{"compound": "one F atom on free-standing monolayer h-BN with a single B vacancy whose 3 rim atoms are replaced by O", "system": "at the transition state for passing through", "method": "r2SCAN+rVV10", "remark": "bonds of the sheet break open", "harmonic wavenumber of the guest with the sheet held still (highest mode) [cm-1]": 751, "harmonic wavenumber of the guest with the sheet held still (2nd highest mode) [cm-1]": 305, "harmonic wavenumber of the guest with the sheet held still (3rd highest mode) [cm-1]": 202}
{"compound": "one F atom on free-standing graphene with a trivacancy", "system": "where it lands", "method": "r2SCAN+rVV10", "harmonic wavenumber of the guest with the sheet held still (highest mode) [cm-1]": 767, "harmonic wavenumber of the guest with the sheet held still (2nd highest mode) [cm-1]": 375, "harmonic wavenumber of the guest with the sheet held still (3rd highest mode) [cm-1]": 191}